Simulation summary

GaAl₂As₂P in P3m1, #156
functional: GGA-PBEsol
elastic modulus C33: 149.1 GPa
elastic modulus C44: 37.74 GPa
Poisson's ratio (Hill): 0.263
H_V (empirical estimate): 6.470 GPa
longitudinal acoustic velocity (polycrystalline average): 5.889 km/s
transverse wave speed c_T in a polycrystalline solid: 3.341 km/s

ScBa₂NbO₆ in P4/mmm, #123, biaxial ε_∥ = +1.6%, (001) plane
functional: r²SCAN
calculated bandgap energy: 0.9 eV

CdS in P6₃mc, #186
functional: HSE06@PBE
calculated bandgap energy: 1.9 eV
experiment: CdS (zincblende, F-43m): band gap 2.4 eV (300 K, direct)

Si₃GeN₄SeO in P1, #1, biaxial ε_∥ = -1.5%, (100) plane
functional: GGA-PBEsol
volume: 13 Å³/atom